Computed values

vacancy-compensated Be-doped Pca2₁ HfO$_{2}$, Be on 6.25% of cation sites and vacancies on 3.12% of O sites (cell and ions relaxed to zero stress, single Hf$_{30}$Be$_{2}$O$_{62}$ SQS cell) was studied in r²SCAN+rVV10, where its one third of the trace of the static dielectric tensor at fixed strain equals 21.0, its κ along the long axis a (static, fixed strain) equals 18.3, its ε$_{22}$^S (static) equals 22.1 and its ε$_{33}$^S (static, polar axis c) equals 22.5. monoclinic (P21/c) HfO2 with Lu on 18.8% of the cation sites and compensating vacancies on 4.69% of the O sites (stress-free, one quasi-random Hf26Lu6O61 cell) was studied in r²SCAN, where its one third of the trace of the static dielectric tensor at fixed strain equals 16.6, its smallest principal component of the clamped static dielectric tensor equals 14.7, its intermediate principal clamped static permittivity ε^S equals 17.1 and its largest principal static ε$_{r}$ at constant strain equals 18.0.